Simulation summary

vdW-DF-cx run on orthorhombic ordered W0.75Mo0.25S2 (space group Imm2), -2% uniaxial strain along [100] (remark: doubtful) finished: mean electron effective mass = 0.51 electron masses
PBEsol run on rhombohedral ordered In0.5GaAl0.5S3 (space group R3) finished: mean electron effective mass = 0.11 electron masses